Simulation summary

1. TiNb₂N₃ in P6̄m2, No. 187: PET-OMAD-S (machine-learned potential) isotropic shear modulus μ (Hill approximation) 174.2 GPa, Young's modulus E in the Hill approximation 433.6 GPa, elastic tensor component C11 507.5 GPa, elastic tensor component C12 152.6 GPa, elastic tensor component C13 143.3 GPa, elastic tensor component C33 663.3 GPa
2. MgO in Fm3̄m, No. 225, 3 GPa: PET-OMAD-S (machine-learned potential) isotropic shear modulus μ (Hill approximation) 132.7 GPa, Young's modulus E in the Hill approximation 317.4 GPa, elastic tensor component C11 320.5 GPa, elastic tensor component C12 100.3 GPa, elastic tensor component C44 150.4 GPa, Hill-averaged Poisson ratio 0.196 [lab value: MgO (Fm-3m) at ambient pressure: Young's modulus 310 GPa (ceramic, typical value), C11 297.08 GPa (single crystal, 298 K), C12 95.1 GPa (293 K); MgO (periclase, Fm-3m) at ambient pressure: C44 155 GPa (single crystal, 298 K, adiabatic); MgO (rock salt, Fm-3m) at ambient pressure: shear modulus 130 GPa (293 K), Poisson's ratio 0.18 (293 K)]